Simulation summary

According to r2SCAN on rescaled PBEsol geometries, cleavage through a sheet of Be on Co sites in the (0001) plane of Co (P63/mmc) (4.78 Be per nm² or 1 per 4 primitive cells of the plane, neutral cell, cut between atomic planes 1.98 Å apart) (remark: the same calculation in PBEsol missed its lab check) has a change in the relaxed work of separation per Be atom (its segregation energy from the crystal to the new surface, negative if it embrittles) of -0.09 eV and a relative change in the relaxed work of separation (from the pure crystal's) of -1.6 %. At the r2SCAN+rVV10 on r2SCAN geometries level, cleavage through a sheet of Be on Rh sites in the (111) plane of Rh (Fm-3m) (4.0 Be per nm² or 1 per 4 primitive cells of the plane, neutral cell, cut between atomic planes 2.19 Å apart) (remark: the same calculation in r2SCAN missed its lab check) shows a change in the relaxed work of separation per Be atom (its segregation energy from the crystal to the new surface, negative if it embrittles) of -0.17 eV and a relative change in the relaxed work of separation (from the pure crystal's) of -2.1 %. According to PBEsol on rescaled r2SCAN geometries, brittle cleavage along a (0001) sheet of Be solutes occupying Ru lattice sites in Ru (P63/mmc) (Be coverage 3.95 atoms nm⁻² or 1 per 4 primitive 1×1 cells, no net cell charge, cleavage through a 2.13 Å interlayer gap) (remark: the same calculation in r2SCAN missed its lab check) has a change in the relaxed work of separation per Be atom (its segregation energy from the crystal to the new surface, negative if it embrittles) of -0.84 eV and a relative change in the relaxed work of separation (from the pure crystal's) of -8.7 %.